Computed values

compound & space group & method & spectral width of the hyperbolic regime [eV] & avg. Im ε$_{inter}$ for λ from 800 to 2500 nm \\
\hline
orthorhombic intermetallic Sc$_{6}$Ir$_{5}$Cu & Immm & r2SCAN & 0.00 & 54 \\
tetragonal intermetallic MgHf$_{2}$Pt$_{2}$ & P4/mbm & r2SCAN & 0.00 & 43 \\
tetragonal barium palladium oxide Ba$_{4}$Pd$_{2}$O & I4/mmm & r2SCAN & 0.03 & 14 \\
Pt5Cu2Au & Pbam & r2SCAN & 0.00 & 65 \\
trigonal platinum rhodium telluride PtRh$_{2}$Te$_{6}$ & P$\bar{3}$1m & r2SCAN+rVV10 & 0.00 & 25 \\
tetragonal intermetallic YHfPt & P4/nmm & r2SCAN & 0.00 & 18 \\
rhombohedral intermetallic Y$_{3}$Pd$_{7}$Au$_{2}$ & R$\bar{3}$m & r2SCAN & 0.00 & 50 \\
orthorhombic intermetallic YScZn$_{4}$ & Immm & r2SCAN & 0.00 & 27 \\